First-principles data

Mn_Al at the Σ5 (210)[001] STGB in L1₂ Al3Sc, solute on the Al site 3.9 Å away from the interface plane, boundary area of 1.12 nm² per solute atom by r2SCAN (remark: not checked against measurements) → segregation energy relative to a substitutional site in bulk Al3Sc (negative = favorable segregation) -0.12 eV